First-principles data

Ga2 S4 Te1 (#12) by HSE06+D3(BJ) -> bulk elastic modulus 26 GPa
I4 Pb1 Rb2 (#12) by MACE-MPA-0 (machine-learned potential) -> bulk elastic modulus 12 GPa
As1 La1 S1 Sr1 (#160) by vdW-DF-cx -> bulk elastic modulus 59 GPa
Au1 Cr2 Ir5 (#139) by MACE-MPA-0 (machine-learned potential) -> bulk elastic modulus 282 GPa
B2 Ba2 Ca1 Se4 Te2 (#2) by DFT (r2SCAN) -> bulk elastic modulus 27 GPa
Ge4 Pb1 Si3 (#156) by DFT (PBEsol) -> bulk elastic modulus 66 GPa
Au1 Sr2 (#225) by PET-OMAD-S (machine-learned potential) -> bulk elastic modulus 26 GPa
Ag1 Cu8 (#139) by MACE-MPA-0 (machine-learned potential) -> bulk elastic modulus 125 GPa
C1 Hf1 N1 V1 (#187) by PET-MAD-S 1.6 (machine-learned potential) -> bulk elastic modulus 255 GPa
Na1 Sb1 Sr1 (#216) by PET-OMAD-S (machine-learned potential) -> bulk elastic modulus 22 GPa
Ba1 Ga1 Pd1 Sr1 (#160) by DFT (PBEsol) -> bulk elastic modulus 20 GPa
As5 Ga6 P1 (#21) by DFT (PBEsol) -> bulk elastic modulus 72 GPa
Be1 K1 Sb1 (#187) by AM05 -> bulk elastic modulus 32 GPa
Ga1 H1 Na1 (#166) by DFT (PBEsol) -> bulk elastic modulus 31 GPa
chalcopyrite ZnSiSb2 by DFT (PBEsol) -> bulk elastic modulus 57 GPa
Co1 H6 La1 (#166) by PET-OMat-S (machine-learned potential) -> bulk elastic modulus 68 GPa
Ti2CrH2 (I4/mmm) by SevenNet-l3i5 (machine-learned potential) -> bulk elastic modulus 138 GPa
Lu1 O6 Pd1 Y1 Zn1 (#146) by MACE-MPA-0 (machine-learned potential) -> bulk elastic modulus 115 GPa
SrAg2O2 (P-3m1) by hybrid DFT (HSE06) -> bulk elastic modulus 84 GPa
In1 S1 Y3 (#221) by PET-MAD-S 1.6 (machine-learned potential) -> bulk elastic modulus 73 GPa
In4 P1 Sb3 (#160) by DFT (PBEsol) -> bulk elastic modulus 47 GPa
C1 Si1 Zr2 (#26) by PET-MAD-S 1.6 (machine-learned potential) -> bulk elastic modulus 172 GPa
Li1 Se3 V1 (#8) by BEEF-vdW -> bulk elastic modulus 10 GPa
Ca6 O8 Ti1 (#225) by DFT (PBEsol) -> bulk elastic modulus 114 GPa